Simulation summary

crystal  symmetry  case  method  remark  isotropic hyperfine constant a of yttrium-89 [MHz]  anisotropic ⁸⁹Y hyperfine parameter b (A∥ = a + 2b) [MHz]
cubic yttrium oxide  Ia-3  complex of interstitial hydrogen and interstitial hydrogen, charge -1, spin 1/2, about C3 symmetry, nucleus: Y with 6 O at 2.26 to 2.32 Å and 1 H at 2.46 Å, 2.46 Å from the atom with the most spin, mean of 3 alike  DFT-HSE06  this charge is never the stable one; the isotropic part lacks core polarization  7.78  -0.21